When an O atom (bonded to 2 In and 2 Zn at 1.95 to 2.24 Å) in amorphous InGaZnO4 (pristine structure from quench run 3) is calculated with HSE06 on r2SCAN geometries (remark: such values missed their lab check; a learned potential made the glass), the quadrupole coupling C_Q of ¹⁷O is 2.21 MHz.

When the point defect C_Si in alpha-quartz silicon(IV) oxide in P3221 (charge 0, atom: O with 1 C at 1.40 Å and 1 Si at 1.64 Å, 1.4 Å from the defect) is calculated with r2SCAN ΔSCF (remark: such values missed their lab check), the core-level O 1s binding-energy shift (relative to the perfect crystal) is 0.38 eV, the initial-state part of the O 1s shift (relative to the perfect crystal) is 0.54 eV and the final-state (screening) part of the O 1s shift (relative to the perfect crystal) is -0.16 eV.

When ligand dissociation Ir(CH3C(O)CC(CH3)O)(CO)2* → Ir(CO)2* + CH3C(O)CC(CH3)O* on the (211) facet of Ir is calculated with harmonic transition-state theory on r2SCAN+rVV10//rev-vdW-DF2 (remark: the same calculation in rev-vdW-DF2 missed its lab check on barriers), the log10 of the forward rate constant in s⁻¹ (200 °C) is 8.2, the log10 of the forward rate constant in s⁻¹ (300 °C) is 9.0, the log10 of the forward rate constant in s⁻¹ (400 °C) is 9.5 and the log10 of the backward rate constant in s⁻¹ (300 °C, per site at unit coverages) is 3.4.

When a (001)-oriented polar orthorhombic ZrO2 film (space group Pca2_1) between two short-circuited IrAl(110) electrodes (single-domain film of 8 cation layers, sharp interfaces, IrAl (CsCl structure) strained to the film lattice, P relative to cubic fluorite) is calculated with RPBE on r2SCAN+rVV10 geometries (remark: the same calculation in r2SCAN+rVV10 missed its lab check; sensitive to the k-mesh; includes any change in the interface's bonding), the change in the electron barrier on polarization switching (pointing away from the electrode minus toward it) is -0.12 eV.

When LuNi2Si2 in I4/mmm is calculated with TASK (remark: not checked against measurements), the ballistic conductance per area (across the (001) plane) is 0.875 ×10¹⁵ S/m², the ballistic conductance per area (across the (100) plane) is 0.703 ×10¹⁵ S/m², the ballistic conductance per area (across the (110) plane) is 0.666 ×10¹⁵ S/m², the ballistic conductance per area (across the (101) plane) is 0.744 ×10¹⁵ S/m², the ballistic conductance per area (across the (111) plane) is 0.692 ×10¹⁵ S/m² and the ballistic conductance per area (mean over all planes) is 0.770 ×10¹⁵ S/m².

When the aqueous conversion of [In(C5H7NO4)(H2O)3]⁺ (distorted octahedral, singlet, ligand bound by 1 amine N and 2 carboxyl O) to [In(C5H8NO4)(OH)(H2O)3]⁺ (trigonal bipyramidal, singlet, ligand bound by 1 carboxyl O, protonated at amine N) (balanced by liquid water; ligand, in any protonation state: L-glutamate) is calculated with LC-ωPBE-D3(BJ)/SMD//B3LYP-D4 with no outer waters (remark: not checked against measurements), the standard Gibbs energy change at 25 °C is 28.0 kJ/mol.

We ran r2SCAN-D4/SMD//B3LYP-D4 with no outer waters on the aqueous conversion of [CeCl2(H2O)6]²⁺ (square antiprismatic, singlet) to [CeCl2(H2O)7]²⁺ (tricapped trigonal prismatic, singlet) (reaction balanced with liquid water) (remark: not checked against measurements) and found that its standard Gibbs energy change at 25 °C is 7.4 kJ/mol.

When polar orthorhombic (Pca21) HfO2 with Ce on 12.5% of the cation sites (stress-free, one quasi-random Hf28Ce4O64 cell, single domain, axis 1 the long one and 3 along the polarization as counted from fluorite) is calculated with r2SCAN+rVV10 (remark: not checked against measurements), the piezoelectric constant d33 is -2.8 pm/V, the piezoelectric constant d31 is -2.4 pm/V, the piezoelectric constant d32 is -1.6 pm/V, the piezoelectric constant d15 is -2.0 pm/V, the piezoelectric constant d24 is 7.1 pm/V and the piezoelectric constant d33,f of a clamped film (along c) is -4.07 pm/V.

We ran r2SCAN+rVV10 on the reaction [C2H6N]* + Mo(PhEt)2 → [C2H6N]Mo(PhEt)* + PhEt (Mo(PhEt)2 = bis(ethylbenzene)molybdenum) at a full inhibitor layer of bis(dimethylamino)dimethylsilane (bound by SiMe2(NMe2)2 → SiC4H12N* + C2H6N*; 1.1 per nm²) on pristine (100) surface of TiN (slab cell with a surface area of 1.78 nm²) (remark: not checked against measurements; from a constrained structure, not a true saddle; the true top may be higher) and found that its activation barrier (from the adsorbed state) is 2.17 eV.

When t-HfO2 (P42/nmc) with 9.38% N on the anion sites and 4.69% compensating O vacancies (per O site) (Hf32O55N6 periodic cell, no epitaxial constraint, relaxed lattice) is calculated with r2SCAN+rVV10 (remark: the cell is held, and may deform if free), the mean Born effective charge of Hf is 5.20 e, the mean Born effective charge of N is -3.23 e and the mean Born effective charge of O is -2.67 e.

We ran rev-vdW-DF2//r2SCAN+rVV10 on the reaction O-H* + WF6 → O-WF5* + HF at a full inhibitor layer of aniline (bound by aniline + OH* → C6H6N* + H2O; 4.5 per nm²) on a-Al2O3 (7.2 OH/nm²) (slab cell with a surface area of 1.11 nm²) (remark: not checked against measurements; one patch of a glass that a learned potential made; the slab has a lower form) and found that its reaction energy (from the separated reactants to the separated products) is 1.07 eV.

When [GeCl5(H2O)]- in aqueous media (octahedral, S = 0) is calculated with ωB97M-V/SMD//B3LYP-D4 with no outer waters, the lowest Wiberg bond order from Ge to Cl is 0.65, the highest Wiberg bond order from Ge to Cl is 0.71 and the Wiberg bond order from Ge to water is 0.28.

We ran PBE0-D3(BJ) on gaseous SnCl2(NMe2)2 and found that its Sn-Cl distance (centre to ligand) is 2.331 Å, its Sn-N distance (centre to ligand) is 1.998 Å, its intrinsic atomic orbital charge on the central Sn is 1.39 e and its Bader charge on the central Sn is 2.10 e.

We ran DFT-PBEsol on scandium-doped zinc blende GaN, 50 at.% on the cation sublattice (cell and ions relaxed to zero stress, single Ga24Sc24N48 SQS cell) (remark: not checked against measurements) and found that its energy relative to the wurtzite phase is 92.6 meV per formula unit.

When an In atom (bonded to 5 O; 2.83 Å from the defect) at interstitial H (charge -1; as a hydroxyl; nearest metals In at 2.7 Å, In at 2.8 Å, In at 2.8 Å, Ga at 2.9 Å and Zn at 3.3 Å) in amorphous In-Ga-Zn-O (In:Ga:Zn = 3:1:2) is calculated with DFT (r2SCAN) (remark: such values missed their lab check, which had only other elements; a learned potential made the glass; it may ionize in a larger cell; metals trap two of the electrons, and in HSE06 such forms are almost never as stable as charge +1), the quadrupole coupling C_Q of ¹¹⁵In is -274 MHz and the field-gradient asymmetry η is 0.45.

We ran HSE06 on r2SCAN geometries on Si3N4 in P63/m (β-Si3N4-type structure, in compression along [2-1-10], other stresses relaxed) (remark: the structure may change to another form before the highest stress; on a coarse k-mesh that may miss the band edges) and found that its band gap (at r2SCAN's highest stress) is 2.36 eV.

We ran r2SCAN+rVV10//rev-vdW-DF2 on the reaction Ni(Me-amd)* → Ni* + Me-amd* on Al/Ni-terminated NiAl(110) precovered with 5.3 Al(CH3) per nm² (0.94 nm² cell, Me-amd: N,N'-dimethylacetamidinate) (remark: this method puts whole depositions too far uphill; an adsorbed state may be short-lived) and found that its reaction energy (each species adsorbed separately) is -0.57 eV.

When one Bi atom on a free-standing InSe monolayer missing one Se atom from its upper face (adsorbed from below) is calculated with r2SCAN+rVV10 (remark: this method missed its lab check), the height above the sheet's mid-plane is -4.06 Å.

We ran PBEsol on HSE06 geometries on Ti on Hf's site next to a vacancy of O in monoclinic HfO2 in P21/c (charge -1, spin 1/2, on the O site with 3 Hf at a mean 2.08 Å, about C1 symmetry, nucleus: Ti with 6 O at 2.04 to 2.41 Å, part of the defect and with the most spin) (remark: transition-metal guests' couplings missed their lab check; much of the isotropic part may be the PAW potential's error; the orbital term is left out, and may be large) and found that its isotropic ⁴⁷Ti hyperfine coupling a is 19.0 MHz.

When Lu2Pt in Pnma (geometry optimized at the r²SCAN level, axis convention b < a < c) is calculated with r2SCAN + SOC, the ballistic conductance per area (across the (001) plane) is 0.252 ×10¹⁵ S/m², the ballistic conductance per area (across the (100) plane) is 0.205 ×10¹⁵ S/m², the ballistic conductance per area (across the (010) plane) is 0.378 ×10¹⁵ S/m², the ballistic conductance per area (across the (110) plane) is 0.337 ×10¹⁵ S/m², the ballistic conductance per area (across the (101) plane) is 0.217 ×10¹⁵ S/m² and the ballistic conductance per area (across the (011) plane) is 0.350 ×10¹⁵ S/m².

We ran harmonic transition-state theory on optB88-vdW//rev-vdW-DF2 on the decomposition of surface-bound RhI2 to surface-bound RhI and iodine adatom on Rh(111) (remark: the same calculation in rev-vdW-DF2 missed its lab check on barriers; the saddle has no imaginary mode on a rigid slab) and found that its log10 of the forward rate constant in s⁻¹ (200 °C) is 9.0, its log10 of the forward rate constant in s⁻¹ (300 °C) is 9.6, its log10 of the forward rate constant in s⁻¹ (400 °C) is 10.0 and its log10 of the backward rate constant in s⁻¹ (300 °C, per site at unit coverages) is 11.9.

When the etch step (*Si)2SiF2 + HCl(g) → (*Si)SiClF2 + *SiH (HCl breaking the Si-Si back bond; once the site has reacted with 1 HF) on H-terminated Si(111) with one H per top-layer Si atom (A = 1.15 nm² per surface cell) is calculated with transition-state theory on RPBE//r2SCAN+rVV10 (remark: r2SCAN+rVV10 missed its lab check on barriers), the log10 of the rate of crossing the barrier in s⁻¹ (from the gas at 1 Torr, per free site, 25 °C) is -26.1, the log10 of the rate of crossing the barrier in s⁻¹ (from the gas at 1 Torr, per free site, 250 °C) is -13.7 and the log10 of the rate of crossing the barrier in s⁻¹ (from the gas at 1 Torr, per free site, 600 °C) is -7.1.

When Si_Hf in the TaN(001)/m-HfO2(001)/TaN(001) stack (at interface 1, 2.5 Å away from the last atomic plane of the electrode, bonded to 1×N and 6×O, 7.5×10¹³ cm⁻²) is calculated with DFT-PBEsol (remark: one site in one model), the number of Bader electrons that the electrode gains from the defect is 0.16 and the Bader charge of the Si atom is 3.10 e.

When the decomposition of surface-bound BHF to surface-bound BF and hydrogen adatom on Mo(110) is calculated with optB88-vdW//rev-vdW-DF2 (remark: not checked against measurements), the reaction energy (each species adsorbed separately) is -0.25 eV.